Simulation summary

Within rev-vdW-DF2, the reaction Ir(cyclo[CCHCHCHCH])* → Ir* + cyclo[CCHCHCHCH]* on Al/Ir-terminated IrAl(110) precovered with 4.9 AlCl per nm² (1.02 nm² cell) (remark: this method puts whole depositions too far uphill; the layer rearranges into a higher form than its reference, and a lower one may exist; an adsorbed state may be short-lived) is found to have a reaction energy (each species adsorbed separately) of 0.87 eV.
Within optB88-vdW//rev-vdW-DF2, the reaction Ru(cymene)(chd)* + O* → Ru(cymene)* + cyclo[CH(O)CH2CH2CHCHCH]* on Ru(10-11) (chd: 1,3-cyclohexadiene, cymene: p-cymene) (remark: this method puts whole depositions too far uphill) is found to have a reaction energy (each species adsorbed separately) of -2.40 eV.
Within r²SCAN+rVV10//rev-vdW-DF2, NH2NH* → NHNH* + H* on Pt(111) (remark: not checked against measurements) is found to have a reaction energy (each species adsorbed separately) of 0.35 eV.
RuO4* → RuO3* + O* on Al/Ru-terminated RuAl(110) was studied in rev-vdW-DF2 (remark: this method puts whole depositions too far uphill), where its reaction energy (each species adsorbed separately) equals -0.13 eV.
Within r²SCAN+rVV10, the etch step (*Si)GeCl3 + Cl(g) → *Si• + GeCl4(g) (Cl• breaking the last Ge-Si back bond, from the Ge side; once the site has reacted with 2 Cl2) on Si0.5Ge0.5(100)(2×1) with one Cl per dimer atom (at a site where one Ge atom starts bonded to Cl at 2.17, Cl at 2.17, Cl at 2.17, Si at 2.52 Å, 1.22 nm² cell) (remark: not checked against measurements; includes the strain of a crowded layer; its electronic state is in doubt; one random arrangement of the alloy; without the halogen atom's spin-orbit coupling) is found to have a reaction energy (from the separated reactants to the adsorbed products, before desorption) of -3.66 eV.
Within r²SCAN+rVV10//rev-vdW-DF2, the AlCl4* → AlCl3* + Cl* step on Al-terminated D0₂₃-ZrAl3(110) (remark: this method puts whole depositions too far uphill) is found to have a reaction energy (each species adsorbed separately) of -0.46 eV.
Within r²SCAN+rVV10//rev-vdW-DF2, AlCl2I* → AlCl2* + I* on the Al-terminated NiAl(100) surface (remark: this method puts whole depositions too far uphill) is found to have a reaction energy (each species adsorbed separately) of -0.13 eV.
Within RPBE//rev-vdW-DF2, the reaction CCHCHCHCHC* → CCHCHCHCC* + H* on Ir(100) (remark: not checked against measurements) is found to have a reaction energy (each species adsorbed separately) of -0.28 eV.
CH3O* → HCHO* + H* on Rh(100) was studied in r²SCAN+rVV10//rev-vdW-DF2 (remark: not checked against measurements), where its reaction energy (each species adsorbed separately) equals -0.49 eV.
Within optB88-vdW//rev-vdW-DF2, the reaction MoH2Cp2* → MoH2(cyclo[CCHCHCHCH])(Cp)* + H* on Mo/Si-terminated tetragonal MoSi2(110) (remark: this method puts whole depositions too far uphill; an adsorbate's ring lies on the surface, and has nearly left its metal) is found to have a reaction energy (each species adsorbed separately) of -0.66 eV.
Within RPBE//r²SCAN+rVV10, the etch step (*Si)2(*SiCl)SiCl + F(g) → (*Si)2SiClF + *SiCl• (F• breaking the Si-Si dimer bond) on Si(100)-(2×1) slab fully Cl-capped at the dimers, one Cl per dimer atom (1.18 nm² cell) (remark: not checked against measurements) is found to have a reaction energy (from the separated reactants to the product) of -3.21 eV.
Within RPBE//rev-vdW-DF2, CH3N(CH3)NH* → N(CH3)2* + NH* on Hf/N-terminated HfN(100) (remark: not checked against measurements) is found to have a reaction energy (each species adsorbed separately) of -1.46 eV.
Within r²SCAN+rVV10//rev-vdW-DF2, the elementary step CHCNH2* → CHCNH* + H* on the Al/Cu-terminated η2-CuAl(001) surface, with cell axes ordered b < c < a (remark: not checked against measurements) is found to have a reaction energy (each species adsorbed separately) of 0.03 eV.
The reaction Al-O + NH3 → Al-NH2 + H-O of one molecule with one Al-O bond in a-LaAlO3 (mean over 3 typical bonds) was studied in rev-vdW-DF2 on r²SCAN+rVV10 geometries (remark: the same calculation in r2SCAN+rVV10 missed its lab check on reaction energies; a learned potential made the glass; the search is unsure in glasses with a metal; at some sites the attacked bond doesn't fully break; at some sites the search may have missed a lower form; at some sites it includes a lasting rearrangement of the glass), where its reaction energy (from the free gas and the empty glass, negative if favourable) equals 1.57 eV.
Within rev-vdW-DF2//r²SCAN+rVV10, the reaction CH3(g) + H* → CH4(g) (abstraction by a radical) at a surface Sn atom next to Ge on Ge(001)-(2×1):H (2.56 nm² cell) (remark: not checked against measurements) is found to have a reaction energy (from the separated reactants to the separated products) of -2.06 eV, a reaction energy (from the separated reactants to the adsorbed products, before desorption) of -2.18 eV and a desorption energy of the gaseous product of 0.12 eV.
the reaction Zr(MeCp)2* → Zr(cyclo[C(CH2)CHCHCHCH])(MeCp)* + H* on Si-terminated ZrSi2(021) (axes c < a < b) was studied in RPBE//rev-vdW-DF2 (remark: this method puts whole depositions too far uphill), where its reaction energy (each species adsorbed separately) equals -0.11 eV.
Within optB88-vdW//rev-vdW-DF2, the reaction Ni(tmeda)Cl* + Al(CH3)3Cl* → Ni(tmeda)(CH3)Cl* + Al(CH3)2Cl* on Al-terminated Ni2Al3(10-11) (tmeda: tetramethylethylenediamine) (remark: this method puts whole depositions too far uphill; a bond is so stretched that an adsorbate may be little more than its pieces) is found to have a reaction energy (each species adsorbed separately) of 0.01 eV.
The etch step (*Ge)GeH2Cl → *GeH + GeHCl(g) (GeHCl leaving) on Ge(111), with one H on each top Ge atom (1.25 nm² cell) was studied in HSE06-D3(BJ)//r²SCAN+rVV10 (remark: r2SCAN+rVV10 missed its lab check on desorption), where its reaction energy (to the separated products) equals 1.94 eV.
Within optB88-vdW//rev-vdW-DF2, the reaction H2* → 2 H* on Si-terminated NiSi2(111) precovered with 7.8 H per nm² (1.15 nm² cell) (remark: not checked against measurements) is found to have a reaction energy (each species adsorbed separately) of 0.32 eV.
the dissociation of adsorbed Si3H8 into adsorbed SiH3SiH2 and SiH3 on the Ru/Si-terminated (110) surface of CsCl-structured RuSi bearing 14.4 Si atoms per nm² (0.97 nm² cell) was studied in optB88-vdW//rev-vdW-DF2 (remark: not checked against measurements; the surface itself rearranges), where its reaction energy (each species adsorbed separately) equals -0.68 eV.
the surface reaction SiH2I2* → SiHI2* + H* on the (111) face of NiSi with mixed Ni–Si termination and 1.9 preadsorbed OCH(CH3)CH2N(CH3)2 per nm² (1.54 nm² cell, dmap: 1-dimethylamino-2-propoxide) was studied in RPBE//rev-vdW-DF2 (remark: not checked against measurements; the layer rearranges into a lower form than its reference; the layer has a lower arrangement that the search missed), where its reaction energy (each species adsorbed separately) equals -0.32 eV.
Within optB88-vdW//rev-vdW-DF2, the reaction SiH2Cl2* → SiH2Cl* + Cl* on Co/Si-terminated CoSi(100) precovered with 4.3 PF3 per nm² (1.17 nm² cell) (remark: not checked against measurements) is found to have a reaction energy (each species adsorbed separately) of -0.39 eV.
Within RPBE//rev-vdW-DF2, the HCOOH* → HCO* + OH* step on acac-precovered Mo(110) (2.3 acac nm⁻²) (1.75 nm² cell, acac: acetylacetonate) (remark: not checked against measurements; the layer rearranges into a higher form than its reference, and a lower one may exist; the layer rearranges into a lower form than its reference; the layer has a lower arrangement that the search missed) is found to have a reaction energy (each species adsorbed separately) of -1.39 eV.
Within r²SCAN on r²SCAN+rVV10 geometries, the reaction Al-O + HF → Al-F + H-O of one molecule with one Al-O bond in amorphous MgAl2O4 (at one 1.75 Å bond picked for a low product, with the attacked Al bonded to 4 O, and the leaving O to 2 Al and 1 Mg at angles of 96° and 132° to the bond) (remark: the same calculation in r2SCAN+rVV10 missed its lab check on reaction energies; a learned potential made the glass; other bonds change too; the search is unsure in glasses with a metal; the molecule falls apart with no barrier; the attacked bond doesn't fully break; includes a lasting rearrangement of the glass) is found to have a reaction energy (from the free gas and the empty glass, negative if favourable) of -2.01 eV.